We ran RPBE-D3//r2SCAN+rVV10 on AlMe2(OiPr) adsorbed on fluorinated wurtzite ZnO(10-10), with 11.9 F per nm² (coverage 0.75 per nm², intact) (remark: not checked against measurements; counts from the monomer, though the vapour can be largely dimers; the surface is metastable, as it has a lower form; at best metastable, as a reacted form is lower in r2SCAN+rVV10; a bond of the surface opens) and found that its adsorption energy (negative if bound) is -2.18 eV.

When wz-GaN:Ca,Si with 8.33% Ca and 8.33% Si as percentages of all cation sites (zero external stress, random alloy modelled by one Ga₄₀Ca₄Si₄N₄₈ SQS, no domain walls) is calculated with HSE06 (remark: not checked against measurements), the piezoelectric constant e33 is 0.77 C/m², the piezoelectric constant e31 is -0.38 C/m², the piezoelectric constant e15 is -0.32 C/m² and the piezoelectric constant e31,f of a clamped film is -0.61 C/m².

When tetragonal (P42/nmc) ZrO2 with Nd on 12.5% of the cation sites and compensating vacancies on 3.12% of the O sites (stress-free, one quasi-random Zr28Nd4O62 cell) is calculated with r²SCAN (remark: the same calculation in r2SCAN+rVV10 missed its lab check; the polar phase is strongly distorted), the energy relative to the polar Pca21 phase is -22.9 meV per formula unit.

When In(CH3)3 on bare Pd(111) (coverage 0.95 per nm², reacted: split into InCH3 (on Pd) and 2 × CH3 (on Pd), 2 In-C bonds opened) is calculated with r2SCAN+rVV10, the net Bader charge on the adsorbate's original atoms is 0.48 e and the work function change on adsorption is -0.85 eV.